Simulation summary

V4W [R-3m] / DFT (PBEsol) / DOS within ~0.2 eV of EF 1.415 states/eV per atom / Hill shear modulus 55.19 GPa / VRH-averaged elastic modulus E 152.8 GPa / c11 288.4 GPa / c12 181.0 GPa / c13 188.3 GPa
Ti4CuBi2 (101) [I4/mcm], 6.5 Å thick / hybrid DFT (HSE06) / DOS within ~0.2 eV of EF 0.588 states/eV per atom
CaGa4 [I4/mmm] / PBEsol+D3(BJ) / DOS within ~0.2 eV of EF 0.208 states/eV per atom
IrAg2CuAl4 [P3m1], (11-20) surface, 8.4 Å film / hybrid DFT (HSE06) (remark: doubtful: the cells may differ in a second way, such as a distortion that only some of them made, so their differences needn't come from the stated change) / DOS within ~0.2 eV of EF 0.276 states/eV per atom
ZrIrPdAl (110) [F-43m], 9.0 Å thick / DFT (LDA) / DOS within ~0.2 eV of EF 0.644 states/eV per atom
AuHf (001) [P4/nmm], 18.8 Å thick / DFT (LDA) / DOS within ~0.2 eV of EF 0.600 states/eV per atom
MgScNi (110) [P4/mmm], 4.5 Å thick / DFT (r2SCAN) / DOS within ~0.2 eV of EF 0.748 states/eV per atom
RhZnSb (110) [F-43m], 12.8 Å thick / DFT (r2SCAN) / DOS within ~0.2 eV of EF 0.505 states/eV per atom
UHg2 (10-10) [P6/mmm], 13.2 Å thick / WC / DOS within ~0.2 eV of EF 1.828 states/eV per atom / DOS spin polarization near EF 55.95 % / maximum local spin moment 2.741 μB
Pd2AuSn4 (10-11) [R-3m], 11.2 Å thick / MS-PBEl / DOS within ~0.2 eV of EF 0.312 states/eV per atom
Cs2TaBr6 (0001) [P-3m1], 6.3 Å thick / DFT (PBEsol) / DOS within ~0.2 eV of EF 1.133 states/eV per atom
SrCaAu2Zn2 (11-20) [P-3m1], 9.0 Å thick / hybrid DFT (HSE06) / DOS within ~0.2 eV of EF 0.465 states/eV per atom
ScGe3 (001) [Cmcm], 5.7 Å thick / DFT (r2SCAN) (remark: doubtful) / DOS within ~0.2 eV of EF 0.590 states/eV per atom
RhNiSi4 [R-3m], (11-20) surface, 7.8 Å film / DFT (PBEsol) / DOS within ~0.2 eV of EF 0.390 states/eV per atom
Ga3Al2PSb4 [R3m] / DFT (PBEsol) / DOS within ~0.2 eV of EF 0.039 states/eV per atom / Hill shear modulus 30.90 GPa / VRH-averaged elastic modulus E 78.30 GPa / c11 99.74 GPa / c12 35.42 GPa / c13 30.01 GPa
Ta4ZnGaC2 [P-6m2] / DFT (r2SCAN) / DOS within ~0.2 eV of EF 0.338 states/eV per atom
Y2Ga2Se (11-20) [R-3m], 8.2 Å thick / hybrid DFT (HSE06) / DOS within ~0.2 eV of EF 0.364 states/eV per atom
Sc3P2 (010) [Pnma], 7.5 Å thick / DFT (PBEsol) / DOS within ~0.2 eV of EF 0.932 states/eV per atom
Ti2AgAl3 [P3m1] / rMS-RPBEl / DOS within ~0.2 eV of EF 0.658 states/eV per atom
Ag9Cu (110) [Pmmm], 9.3 Å thick / DFT (PBEsol) (remark: doubtful) / DOS within ~0.2 eV of EF 0.395 states/eV per atom
V3Mo [Cmcm], (010) surface, 12.6 Å film / DFT (r2SCAN) / DOS within ~0.2 eV of EF 1.351 states/eV per atom
LaFeIrSi2 [I-4m2] / BLYP / DOS within ~0.2 eV of EF 0.540 states/eV per atom
Nb3Ru [Cmcm] / optB86b-vdW / DOS within ~0.2 eV of EF 0.622 states/eV per atom
MgSc4C2S [P-6m2] / DFT (r2SCAN) / DOS within ~0.2 eV of EF 0.467 states/eV per atom